Computed values

With optB88-vdW, we obtain for CdZnPb2As4 in #82 (keeping the CdZnPb2Sb4 lattice) a density of states within about 0.2 eV of the Fermi energy of 0.182 states/eV per atom.
With HSE, we obtain for Ti2N in Pmmn a density of states within about 0.2 eV of the Fermi energy of 0.514 states/eV per atom.
Calculations on Ti2Ge in #139 with HSE yield a density of states within about 0.2 eV of the Fermi energy of 0.438 states/eV per atom and an average band velocity magnitude at E_F of 2.703 10⁵ m/s.
With r2SCAN+rVV10, we obtain for Au5Ni in #123 a density of states within about 0.2 eV of the Fermi energy of 0.420 states/eV per atom.
With WC, we obtain for LuCo3B2 in P6/mmm a density of states within about 0.2 eV of the Fermi energy of 0.551 states/eV per atom.
Calculations on Ni4Au in #12 (keeping the Pt4Au lattice) with r²SCAN yield a density of states within about 0.2 eV of the Fermi energy of 1.182 states/eV per atom, a spin polarization ratio near the Fermi energy of -74.83 % and a maximum local spin moment of 0.969 μ_B.
Calculations on GeHf2Te3 in #164 with r²SCAN yield a density of states within about 0.2 eV of the Fermi energy of 0.646 states/eV per atom.
With AM05, we obtain for HfNi6Sn in P-6m2 a density of states within about 0.2 eV of the Fermi energy of 0.461 states/eV per atom.
Calculations on EuIrGe2 in #166 with WC yield a density of states within about 0.2 eV of the Fermi energy of 0.993 states/eV per atom, an average band velocity magnitude at E_F of 2.513 10⁵ m/s, a spin polarization ratio near the Fermi energy of 53.00 % and a maximum local spin moment of 6.579 μ_B.
With r2SCAN+D3(BJ)-ATM, we obtain for TaTi3Ge2 in #107 a density of states within about 0.2 eV of the Fermi energy of 0.688 states/eV per atom.
With OFR2, we obtain for A15 V3Au (+1.2% biaxial strain parallel to (001)) (remark: doubtful: the average over energy may be far from the value at the Fermi level itself, and can even change the other way) a density of states within about 0.2 eV of the Fermi energy of 1.719 states/eV per atom.
Calculations on ordered CaGa0.5Al0.5 in #160 (keeping the Ba2GaAl lattice) with r2SCAN+D3(BJ) yield a density of states within about 0.2 eV of the Fermi energy of 0.422 states/eV per atom and an average band velocity magnitude at E_F of 3.818 10⁵ m/s.
With HSEsol+SOC, we obtain for BaLu2O3 in #164 a density of states within about 0.2 eV of the Fermi energy of 0.193 states/eV per atom, a Hill shear modulus of 66.42 GPa, a modulus of elasticity (Hill average) of 153.5 GPa, an elastic stiffness constant C11 of 147.2 GPa, an elastic stiffness constant C12 of 10.86 GPa and an elastic stiffness constant C13 of 48.51 GPa.
Calculations on VFeF6 in #148 (+2% biaxial strain parallel to (0001)) with rev-vdW-DF2+U yield a density of states within about 0.2 eV of the Fermi energy of 0.626 states/eV per atom, a spin polarization ratio near the Fermi energy of -100 % and a maximum local spin moment of 4.252 μ_B.
Calculations on MgHfPd2 in #225 with LDA yield a density of states within about 0.2 eV of the Fermi energy of 0.568 states/eV per atom and an average band velocity magnitude at E_F of 6.000 10⁵ m/s.
Calculations on ZrRuPdGa in #119 with rSCAN yield a density of states within about 0.2 eV of the Fermi energy of 0.286 states/eV per atom and an average band velocity magnitude at E_F of 6.588 10⁵ m/s.